DFT results

Within DFT-r2SCAN, carbon substituting for oxygen together with added hydrogen near the amorphous HfO₂/amorphous InGaZnO₄ interface (a-InGaZnO₄ side of interface 1, d = 3.1 Å) (remark: one site in one model; one charge is only metastable; the passivant doesn't stay bonded at the defect; includes a wider rearrangement of the stack; its depth differs with its charge; the same calculation in HSE06 missed its lab check) is found to have a +3/+2 CTL referenced to the VBM of amorphous InGaZnO₄ of 3.23 eV.
a Si monovacancy near the interface between SiO₂ and Si(111) (4.7 Å into the Si from interface 2, at a site bonded to 4 Si) was studied in DFT-HSE06 (remark: one site in one model), where its net magnetic moment (spin only) in charge state -2 equals 0.00 μB and its shortest Si–Si internuclear distance across the vacancy with defect charge q = -2 equals 2.57 Å.
SiHCl₂ adsorbed on (112)-oriented, Si-terminated tetragonal WSi₂ after prior adsorption of 12.9 O atoms/nm² (A = 1.24 nm²) was studied in rev-vdW-DF2 (remark: this method missed its lab check on clean surfaces; the surface itself rearranges; an adsorbed state may be short-lived; may include a further rebuilding of the surface), where its ΔE_ads relative to the clean surface (positive = weaker adsorption) equals 0.66 eV.
The reaction Na-O + H2 → Na-H + H-O of one molecule with one Na-O bond in amorphous phase of Na₂Si₂O₅ (at one 2.34 Å bond picked for a low transition state and for a low product, with the attacked Na bonded to 4 O, and the leaving O to 1 Si and 3 Na at angles of 101°, 104° and 135° to the bond) was studied in r2SCAN+rVV10 (remark: a learned potential made the glass), where its computed Eg (Γ point, unreacted cell without the molecule) equals 3.90 eV and its computed Γ-point band gap of the supercell in the pre-reaction complex equals 4.11 eV.
the surface reaction HCO* → CH* + O* on nickel-terminated δ-Ni₂Si(100) (axes b < a < c) precovered with 15.3 silicon atoms/nm² (A = 1.05 nm²) was studied in RPBE//rev-vdW-DF2, where its forward activation barrier from the adsorbed reactant equals 0.67 eV, its ETS − E(separately adsorbed products) equals 2.48 eV and its ΔETS relative to the clean surface (gas-phase reference for both) equals -0.87 eV.
Within rev-vdW-DF2, an ordered monolayer of the amine C18H39N (R-NH2 → RNH2*, R = octadecyl) on bare Al(111) substrate (3.63 molecules per square nanometre, with 1 in the computational cell) (remark: not checked against measurements) is found to have a Φ_bare of 4.28 eV.
Within HSE06-D3(BJ)//r2SCAN+rVV10 with a ωB97M-V cluster correction, the etch step (*Ge)(*GeH)2GeF + HF(g) + NH3(g) → (*GeH)2GeF2 + *GeH + NH3(g) (HF breaking the Ge-Ge back bond, with NH3 as the proton's relay) on H-covered Ge(110) with one adatom bound to each topmost Ge (in-plane cell area of 1.36 nm²) (remark: r2SCAN+rVV10 missed its lab check on barriers; a higher saddle may lie on the way; a lower path may exist; the saddle covers only a later part of the step; the saddle covers only part of the step) is found to have a reverse activation barrier with respect to the adsorbed final state of 1.09 eV.
the gas-phase protolysis AlH(CH3)2 + HN(CH3)2 → AlH(N(CH3)2)(CH3) + CH4 was studied in PW6B95-D3(BJ)//ωB97X-D3(BJ) (remark: the same calculation in ωB97M-V missed its lab check on activation energies), where its H(TS) − H(separated reactants) at 298 K on the singlet (S = 0) surface equals 7.8 kJ mol⁻¹.
Within ωB97M-V//ωB97X-D3(BJ), gaseous BMe2(SiMe3) (name: dimethyl(trimethylsilyl)borane) is found to have a B 2p weight in the hole orbital created by vertical ionization of 28 %, a Si 3p weight in the hole orbital created by vertical ionization of 26 %, a C 2p weight in the hole orbital created by vertical ionization of 24 %, a H 1s weight in the hole orbital created by vertical ionization of 13 % and an RMS radius of the orbital vacated by vertical ionization of 2.0 Å.
Within r2SCAN+rVV10//rev-vdW-DF2, the reaction Cu(P(CH3)3)(acac)(g) + 2.806 Al(CH3)3(g) → CuAl2(s) + 0.8056 Al(acac)(CH3)2(g) + P(CH3)3(g) + 0.4861 CH2CCHCCH(g) + 7/18 CO(g) + 119/24 CH4(g) (acac: acetylacetonate) (remark: this method missed its lab check, putting depositions too far uphill) is found to have a ΔE_elec of reaction of -2.44 eV, a reaction free energy at 200 °C with each gas at 1 bar of -4.15 eV, a reaction free energy at 300 °C with each gas at 1 bar of -4.49 eV and a reaction free energy at 400 °C with each gas at 1 bar of -4.82 eV.
Within DD-r2SCAN, a defect pair of a magnesium dopant on an aluminum site and a calcium dopant on an aluminum site in AlN (minimum-energy configuration at every charge state) (remark: the spin is unsure; not checked against measurements) is found to have a relaxation volume ΔV_rel of the 0 charge state of 16.8 Å^3, a biaxial strain coefficient of the formation energy, (001) plane, tensile strain positive, charge state q = 0 of -405 meV/%, a strain derivative of the defect formation energy for uniaxial stress along [100] (tensile strain positive), charge state 0, minimum over defect orientations of -148 meV/% and a strain sensitivity of the defect formation energy under [100] uniaxial tensile stress, signed maximum over orientations (q = 0) of -143 meV/%.
Within ωB97X-D3(BJ), Pt(CH₃)₂(CO)₂ + SiH₂Cl₂ → Pt(SiH₂Cl)(CH₃)₂Cl(CO)₂ (gas phase, oxidative addition) (remark: the path may end in a higher isomer of the product) is found to have a Si···Cl separation in the product after cleavage of this bond of 4.76 Å, a Mayer bond index for the cleaved Si-Cl bond in the product of 0.14, a Pt-Si distance in the product (new bond) of 2.31 Å, a Mayer bond index for the Pt-Si bond formed in the product of 0.84, a Pt-Cl distance in the product (new bond) of 2.46 Å and a Mayer bond index for the Pt-Cl bond formed in the product of 0.67.
Within HSE06 on r2SCAN geometries (VASP), Cl replacing Se at the I2 fault, (0001) plane, in CdSe (P6₃mc) (charge state +1) (remark: not checked against measurements; uncertain by about 0.01 eV from the potential step across the fault) is found to have a dopant segregation energy at the site closest to the fault plane, taken from the side of the polar fault with the lower dopant energy, negative values meaning segregation is favored of 0.027 eV and a minimum segregation energy over sites near the planar fault, for the side of the polar fault on which the defect has the lower energy, negative if bound to the fault of -0.003 eV.
Within HSE06 ΔSCF, a Si atom (bonded to 3 Si at 2.35 to 2.50 Å; 2.0 Å from the defect's centre; 7.6 Å into the Si0.75Ge0.25 from the other interface) at a Si vacancy (charge -1; spin moment 1 μB; 7.6 Å into the Si0.75Ge0.25 from the interface) in a stack of coherently strained Si₀.₇₅Ge₀.₂₅ on (001) silicon (remark: atoms' shifts narrowly missed their lab check; one small model of the interface; the mean of any spin-split line; includes a move of the unpaired electrons, which photoemission may not show; the frozen core made Si's shifts 12% too large in test molecules) is found to have a Si 2p core-level shift relative to the same atom in the defect-free structure of -0.29 eV.
Within r2SCAN ΔSCF on r2SCAN+rVV10 geometries, an N atom (bonded to H and 2 C, and to Ti of the surface) of intact adsorbed HNMe2 on OH-terminated anatase TiO₂(001) (4.7 terminal OH nm⁻²) (coverage = 0.78/nm2) (remark: the real surface's full reconstruction is left out; at best metastable, as a reacted form is lower) is found to have an EB(N 1s) (adsorbate-free surface E_vac = 0, calibrated to one experimental line) of 405.45 eV.
Within r2SCAN+rVV10//rev-vdW-DF2, Al(iPr-amd)I2 adsorbed on Al-terminated Ni₂Al₃(10-11) (iPr-amd: N,N'-diisopropylacetamidinate) (remark: the same calculation in rev-vdW-DF2 missed its lab check on binding energies; some starts fell apart, so it may be short-lived) is found to have a ΔG of adsorption at 200 °C and a pressure of 10 Pa, harmonic adsorbate model of -0.53 eV, a ΔG of adsorption at 300 °C and a pressure of 10 Pa, harmonic adsorbate model of -0.18 eV and a ΔG of adsorption at 400 °C and a pressure of 10 Pa, harmonic adsorbate model of 0.16 eV.
Within HISS, B on Si's site next to Si on N's site in β-Si3N4 (P63/m) (on the N site with 3 Si neighbours at a mean 1.73 Å, net spin 1 μB at charge +1 and 0 μB at charge 0) (remark: the same atoms are lower as another defect; this method missed its lab check) is found to have a (1+/0) level relative to the valence band maximum of 2.13 eV and a (1+/0) level's depth below the conduction band minimum of 4.49 eV.
Within HISS, a defect pair of hydrogen at an interstitial site and a tantalum dopant on a hafnium site in HfZrO₄ (Pc) (net spin moment: 0 μB for charge +2, 1 μB for charge +1) (remark: one charge is never the lowest (negative U); the pair isn't bound at some charges; the host also self-traps holes; such values missed their lab check) is found to have a 0 K emission peak width (FWHM) for capture of a VBM hole by the +1 charge state of 0.58 eV.
The ligand transfer Cl* + Hhfac → hfac* + HCl, which hands hfac to a top Cu atom (originally bonded to 3 Cl) on (110) surface of CuCl (cell area 1.60 nm²) was studied in HSE06-D3(BJ)//r2SCAN+rVV10 (remark: r2SCAN+rVV10 missed its lab check on barriers; a lower path may exist; no saddle was found; the product has a lower form; the whole slab distorted, so it may not be the real surface), where its activation energy from the adsorbed state equals 2.19 eV and its overall barrier including desorption (largest rise from any state to a later one) equals 2.19 eV.
A defect pair of an indium dopant on a hafnium site and a fluorine dopant on an oxygen site in monoclinic HfO₂ (P2₁/c) (charge +1, spin 1/2, on the O site with 3 Hf at a mean 2.08 Å, about C1 symmetry, nucleus: O with 3 Hf at 2.04 to 2.16 Å, 2.69 Å from the atom with the most spin) was studied in PBEsol on HSE06 geometries, where its ¹⁷O isotropic hyperfine coupling constant equals -7.03 MHz, its A_dip(¹⁷O) (A∥ = A_iso + 2A_dip) equals -17.5 MHz, its quadrupolar coupling constant χ of oxygen-17 equals -1.74 MHz and its integrated spin magnetization in the atom's Voronoi volume equals 0.113 electrons.
Within RPBE//rev-vdW-DF2, Ir(acac)(CO)₂* = Ir(CO)₂* + acac* on Ir(111) (Zn precoverage 15.5 nm⁻²) (1.61 nm² cell, acac: acetylacetonate) (remark: DFT didn't follow the whole path; the reactant is unbound in this method, so this means little) is found to have a forward activation barrier from the adsorbed reactant of 1.62 eV.
Within r2SCAN+rVV10 + harmonic transition-state theory on rescaled rev-vdW-DF2 geometries and vibrations, inward migration of boron at the Si/Ti-terminated (210) surface of TiSi (axes b < c < a, 1.0 B atoms/nm², from its most stable site up to 2.15 Å deep to that 2.15 to 4.3 Å deep) (remark: not checked against measurements; run without spin, though it may be magnetic; a host atom moved far off its site) is found to have a log₁₀ k (T = 200 °C, k in s⁻¹) of -18.7, a log₁₀ k (T = 300 °C, k in s⁻¹) of -13.2 and a log₁₀ k (T = 400 °C, k in s⁻¹) of -9.4.
The band of the symmetric C-H stretch of CH3 bonded to Si (2 modes per cell) at the reacting site after the step O-H* + SiMe3(NEt2) → O-SiMe2(NEt2)* + CH4 on amorphous SiO₂ with 4.1 OH/nm² (simulation cell of 1.5 nm²) was studied in rev-vdW-DF2 (remark: not checked against measurements; one small patch, and a learned potential made the glass; the product may have lower forms), where its IIR per cell (E ⊥ surface) equals 0.6 km/mol.
Within HSE06 on r2SCAN geometries, an O atom (bonded to 3 In and 1 Zn; 3.98 Å from the defect) at interstitial H (charge +1; as a hydroxyl; nearest metals In at 2.5 Å, In at 2.6 Å, In at 2.7 Å, Ga at 2.7 Å and Zn at 3.0 Å) in amorphous InGaZnO_x (In/Ga/Zn molar ratio 5/1/6) (remark: such values missed their lab check; a learned potential made the glass) is found to have a nuclear quadrupole coupling constant C_Q of ¹⁷O of 2.22 MHz.